HfN (space group Fm-3m, cubic), Ar trapped at a vacancy of Hf, Ar next to 6 N and 12 Hf | r2SCAN | net Bader charge of argon: -0.18 e | Ar Bader volume: 14.6 Å³
Mo<sub>3</sub>Si (space group Pm-3n, cubic), argon interstitial migration, at the highest saddle for diffusion in three dimensions, Ar next to 1 Si and 4 Mo | r2SCAN | net Bader charge of argon: -0.55 e | Ar Bader volume: 12.5 Å³
an extra Ar atom in amorphous Ti37Al27C36, in one cell, at the most stable site, with nearby atoms Ti 2.67, C 2.85, Al 2.89, Ti 2.89, Ti 3.12 Å away | r2SCAN (remark: a most stable site has a host atom moved to another place, and a lower one may have been missed; a learned potential made the glass) | QTAIM charge on Ar: -0.16 e | approximate partial molar volume of argon (per atom): 31.2 Å³ | maximum host-atom displacement (C atom): 2.74 Å
hydrogenated silicon-rich silicon nitride (SRN, a-SiN:H, H atomic fraction 13%) represented by Si<sub>52</sub>N<sub>56</sub>H<sub>16</sub>, one Ar atom, at one cell's bottleneck, in a ring of 6 Si and 4 N atoms, centred 1.06 Å from the nearest atom of the undisturbed glass, closest contact Ar to H 2.13 Å, at the transition state | r²SCAN+rVV10 (remark: the glass is a bond-switching model) | QTAIM charge of Ar: -0.10 e | largest shift in position of a host atom: 1.08 Å | glass-network distortion energy ΔE<sub>dist</sub>: 1.82 eV